DFT results

We ran BEEF-vdW on rev-vdW-DF2 geometries on an ordered monolayer of the amine C8H19N (R-NH2 → RNH2*, R = octyl) on bare monoclinic HfO2(001) (remark: not checked against measurements; a small difference, which magnifies errors; at one density or more, includes a rearrangement of the surface) and found that its reaction energy per added molecule (on going from 2.53 to 3.79 per nm², negative if favourable) is -1.2 eV.

When an ordered monolayer of the carboxylic acid C13H23F3O2 (R-COOH → RCOO* + ½ H2, R = 12,12,12-trifluorododecyl) on bare Cu(111) surface is calculated with optB88-vdW on rev-vdW-DF2 geometries (remark: not checked against measurements; a small difference, which magnifies errors), the reaction energy per added molecule (on going from 3.04 to 3.64 per nm², negative if favourable) is -2.0 eV and the reaction energy per added molecule (on going from 3.64 to 4.55 per nm², negative if favourable) is -2.6 eV.

When an inhibitor layer of acetylacetone (enol) (bound by Hacac → C5H7O2* + H*, opening a bond of the surface) on amorphous SiO2 with 4.1 OH per nm² (1.45 nm² cell) is calculated with r2SCAN+rVV10 (remark: this method missed its lab check on layers' densities and losses; one more molecule would fit; one patch of a glass that a learned potential made; the slab has a lower form; this layer may not form), the reaction energy per added molecule (from 0 to 0.7 per nm²) is -1.19 eV and the reaction energy per added molecule (from 0.7 to 1.4 per nm²) is -0.37 eV.

When an ordered monolayer of the phosphonic acid C12H27O3P (R-PO(OH)2 → RPO3* + H2, R = dodecyl) on bare W(110) is calculated with BEEF-vdW on rev-vdW-DF2 geometries (remark: not checked against measurements; a small difference, which magnifies errors), the reaction energy per added molecule (on going from 3.54 to 4.04 per nm², negative if favourable) is -3.9 eV and the reaction energy per added molecule (on going from 4.04 to 4.72 per nm², negative if favourable) is -3.3 eV.

When an inhibitor layer of pinacolborane (bound by HBpin + H* → BC6H12O2* + H2) on amorphous Al₂O₃ film surface with an areal OH density of 7.2/nm² (1.11 nm² periodic slab model) is calculated with ωB97M-V//r2SCAN+rVV10 (remark: r2SCAN+rVV10 missed its lab check on layers' densities and losses; one patch of a glass that a learned potential made; the slab has a lower form), the reaction energy per added molecule (from 0 to 0.9 per nm²) is -1.69 eV, the reaction energy per added molecule (from 0.9 to 1.8 per nm²) is -1.87 eV, the reaction energy per added molecule (from 1.8 to 2.7 per nm²) is -1.62 eV and the reaction energy per added molecule (from 2.7 to 3.6 per nm²) is -0.90 eV.

When an inhibitor layer of butyltrihydroxysilane (bound by Si(nBu)(OH)3 → SiC4H11O3* + ½ H2) on clean Ru(0001) surface (1.57 nm² periodic slab model) is calculated with optB88-vdW//r2SCAN+rVV10 (remark: r2SCAN+rVV10 missed its lab check on layers' densities and losses), the reaction energy per added molecule (from 0 to 0.6 per nm²) is -1.66 eV, the reaction energy per added molecule (from 0.6 to 1.3 per nm²) is -1.84 eV, the reaction energy per added molecule (from 1.3 to 1.9 per nm²) is -2.52 eV, the reaction energy per added molecule (from 1.9 to 2.5 per nm²) is -2.18 eV, the reaction energy per added molecule (from 2.5 to 3.2 per nm²) is -2.29 eV and the reaction energy per added molecule (from 3.2 to 3.8 per nm²) is -2.69 eV.

When an inhibitor layer of (diethylamino)trimethylsilane (bound by SiMe3(NEt2) → C4H10N* + SiC3H9*) on clean Mo(110) surface (1.54 nm² periodic slab model) is calculated with rev-vdW-DF2//r2SCAN+rVV10 (remark: r2SCAN+rVV10 missed its lab check on layers' densities and losses), the reaction energy per added molecule (from 0 to 0.7 per nm²) is -2.48 eV, the reaction energy per added molecule (from 0.7 to 1.3 per nm²) is -2.33 eV and the reaction energy per added molecule (from 1.3 to 2 per nm²) is 0.84 eV.

We ran optB88-vdW//r2SCAN+rVV10 on an inhibitor layer of thiophene (bound by thiophene → C4H3S* + ½ H2) on bare TiN(100) (1.78 nm² cell) (remark: r2SCAN+rVV10 missed its lab check on layers' densities and losses; its electronic state is in doubt; this layer may not form) and found that its reaction energy per added molecule (from 0 to 0.6 per nm²) is -0.39 eV, its reaction energy per added molecule (from 0.6 to 1.1 per nm²) is -0.46 eV, its reaction energy per added molecule (from 1.1 to 1.7 per nm²) is -0.46 eV, its reaction energy per added molecule (from 1.7 to 2.2 per nm²) is -0.46 eV, its reaction energy per added molecule (from 2.2 to 2.8 per nm²) is -0.55 eV and its reaction energy per added molecule (from 2.8 to 3.4 per nm²) is -0.51 eV.

When an ordered monolayer of the carboxylic acid C7H6O2 (R-COOH → RCOO* + H*, R = phenyl, H* on a surface anion) on bare (111)-oriented Cu₂O surface is calculated with optB88-vdW on rev-vdW-DF2 geometries (remark: not checked against measurements; a non-stoichiometric surface may be more stable; a small difference, which magnifies errors; at one density or more, not every molecule is bonded to the surface; at one density or more, protons moved, so the layer isn't quite the equation's product; at one density or more, includes a rearrangement of the surface), the reaction energy per added molecule (on going from 3.23 to 4.84 per nm², negative if favourable) is -1.5 eV.